DFT results

Formula & Symmetry & Case & experiment & Functional & Remark & Result \\
\hline
Ga$_{12}$O$_{17}$ (100) & C2/m & - & - & DFT (r2SCAN) & on (100), O next to Ga, H to Ga and O & barrier to splitting adsorbed H2O in the try's functional 0.22 eV; transition-state energy for splitting H2O in the try's functional -0.65 eV \\
MnPt$_3$ & I4/mmm & - & MnPt3 (Cu3Au type, Pm-3m): saturation moment per atom 1.01 μB (0 K, ordered state) & DFT (r2SCAN) & - & net magnetic moment 0.00 μB per atom \\
Li2Ca2MgSn2Te6 & R-3m & interstitial H & - & the study of a defect (r2SCAN, against HSE06's band edges) & - & defect's formation energy in mid-gap, under the growth that favours it 1.48 eV \\
MgAu$_{14}$Ga & P4/mmm & - & - & DFT (r2SCAN) & - & formation energy -0.11 eV per atom \\
Ca$_2$RuH$_6$ & Fm$\bar{3}$m & - & - & r2SCAN+rVV10 & - & shear modulus 46 GPa; Young's modulus 111 GPa \\
KWO$_3$ & Pm$\bar{3}$m & - & - & DFT (r2SCAN) & - & mean surface energy of the equilibrium shape 1.19 J/m²; flatness of the equilibrium shape 1; elongation of the equilibrium shape 1; sphericity of the equilibrium shape 0.96; formation energy of a 5 nm particle -2.220 eV per atom \\
InTaO$_4$ & I4$_1$md & - & - & r2SCANh & - & net magnetic moment 0.00 μB per atom \\
Ba$_3$Fe$_2$Ta$_6$O$_{21}$ & C2/c & - & - & r2SCAN+U & - & formation energy -3.10 eV per atom \\